CaMg3Ge8 in R-3m | MACE-MPA-0 (machine-learned potential) | G_VRH: 21.47 GPa | Young's modulus E in the Hill approximation: 56.66 GPa | C11: 80.96 GPa | C12: 30.84 GPa | C13: 39.97 GPa | C33: 89.34 GPa
Cd3Zn4Se7 in R3 | PET-OMat-S (machine-learned potential) | G_VRH: 21.34 GPa | Young's modulus E in the Hill approximation: 56.04 GPa | C11: 83.54 GPa | C12: 35.50 GPa | C13: 30.52 GPa | C33: 89.76 GPa
CuIn4P4Se in R3m | MACE-MPA-0 (machine-learned potential) | G_VRH: 24.60 GPa | Young's modulus E in the Hill approximation: 64.46 GPa | C11: 102.4 GPa | C12: 39.66 GPa | C13: 30.01 GPa | C33: 105.2 GPa
LiNi2IO6 in R3 | DFT (PBEsol) | G_VRH: 58.10 GPa | Young's modulus E in the Hill approximation: 152.1 GPa | C11: 235.5 GPa | C12: 105.2 GPa | C13: 83.23 GPa
Y4SeS3Cl4 in Fmm2 | rVV10 | G_VRH: 16.29 GPa | Young's modulus E in the Hill approximation: 41.70 GPa | ω_max(Γ) of the simulation cell: 318.0 cm⁻¹ | formation energy referenced to the Pmmn phases of YSCl and YSeCl: 3.769 meV atom⁻¹ | Poisson's ratio (Hill): 0.280
Y2GeO5 in Cmc21 | DFT (PBEsol) | G_VRH: 53.90 GPa | Young's modulus E in the Hill approximation: 135.0 GPa | Poisson's ratio (Hill): 0.253 | longitudinal wave speed cL in a polycrystal: 5.601 km s⁻¹ | vt (polycrystal): 3.223 km s⁻¹
WRu3Ge4 in R3 | SevenNet-l3i5 (machine-learned potential) | G_VRH: 54.44 GPa | Young's modulus E in the Hill approximation: 144.7 GPa | C11: 236.8 GPa | C12: 118.7 GPa | C13: 78.74 GPa | C33: 245.0 GPa
SrAgSi in I-4m2 | PET-MAD-S 1.6 (machine-learned potential) | G_VRH: 24.88 GPa | Young's modulus E in the Hill approximation: 64.71 GPa | C11: 83.93 GPa | C12: 26.82 GPa | C13: 44.67 GPa | C33: 91.90 GPa
Ag2Se in Pnma | DFT (PBEsol) | G_VRH: 17.39 GPa | Young's modulus E in the Hill approximation: 48.67 GPa | ΔE relative to P212121: 9.32 meV atom⁻¹ | Poisson's ratio (Hill): 0.400 | longitudinal wave speed cL in a polycrystal: 3.518 km s⁻¹ | vt (polycrystal): 1.438 km s⁻¹
W2NbAl in P42/mmc | DFT (PBEsol) | G_VRH: 129.2 GPa | Young's modulus E in the Hill approximation: 328.0 GPa | C11: 480.7 GPa | C12: 115.0 GPa | C13: 125.7 GPa | C33: 440.0 GPa
Li2GaScO4 in P2/m | DFT (PBEsol) | G_VRH: 72.42 GPa | Young's modulus E in the Hill approximation: 181.3 GPa | Poisson's ratio (Hill): 0.252 | longitudinal wave speed cL in a polycrystal: 7.172 km s⁻¹ | vt (polycrystal): 4.133 km s⁻¹
BaCd2AgSi in I4mm | PET-OMAD-S (machine-learned potential) | G_VRH: 24.54 GPa | Young's modulus E in the Hill approximation: 63.89 GPa | C11: 87.73 GPa | C12: 23.03 GPa | C13: 45.39 GPa | C33: 82.95 GPa